First-principles data

Formula & Theory & Remark & Electronic contribution to the dielectric constant & Static dielectric constant \\
\hline
melt-quenched amorphous Hf27.7Si5.7O66.7 & r²SCAN+rVV10 & a learned potential made the glass & 4.06 & 16.9 \\
amorphous Hf50Y39Si11 oxynitride with 13% N & r²SCAN+rVV10 & a learned potential made the glass & 4.26 & 18.8 \\
tantalum silicon oxide glass (Si/(Ta+Si) = 0.4) & r²SCAN+rVV10 & a learned potential made the glass & 3.35 & 11.5 \\
melt-quenched amorphous B26.4Ba6.8Si6.8O60 & r²SCAN+rVV10 & a learned potential made the glass & 2.47 & 6.50 \\